First-principles data

We ran r2SCAN meta-GGA on the (101) surface of W3B2 (P4/mbm) (5.6 Å film) and found that its mean distance to the closest neighbouring atom is 2.117 Å, its film thickness (nucleus to nucleus) is 4.708 Å and its closest atom–atom distance is 1.819 Å.
We ran r2SCAN+rVV10 on a neutral Ge-on-Mn antisite (Ge<sub>Mn</sub>) in MnGeCl<sub>4</sub> (#12) (supercell size: 36 atoms) and found that its net spin magnetization integrated over the cell is 25 μ_B and its maximum atom-resolved spin moment is 4.532 μ_B.
We ran r2SCAN+D3(BJ) on TeSe<sub>2</sub> (#166) and found that its average volume per atom is 28.0 A^3/atom.
We ran r2SCAN+D3(BJ) on a neutral Ga-site vacancy (V<sub>Ga</sub>) (site 1 of 3) in Ca<sub>2</sub>Cu<sub>3</sub>ZnGa<sub>4</sub> (#115) (supercell size: 30 atoms) and found that its N(E) within ~0.4 eV of E<sub>F</sub> is 0.410 states/eV per atom.
When the (110) surface of SnGe3 (I-42d) (6.3 Å film, hydrogen-capped) is calculated with HSE06 hybrid DFT, the theoretical band gap E<sub>g</sub> is 1.68 eV.
When the (110) surface of Au4Ag (C2/m) (10.3 Å film) is calculated with GGA-PBEsol, the surface energy per unit area is 1.28 J/m2.
We ran r2SCAN meta-GGA on a neutral Pt interstitial in Pt7PdGe2Si6 (Pm) (32-atom cell) and found that its largest displacement magnitude among host-lattice atoms is 0.399 Å.
When a Co dopant on a Cu site (Co<sub>Cu</sub>) in rhombohedral LaCuO<sub>3</sub> (1 out of 8) is calculated with HSE12, the net spin magnetization integrated over the cell is 2 μ_B and the maximum atom-resolved spin moment is 3.089 μ_B.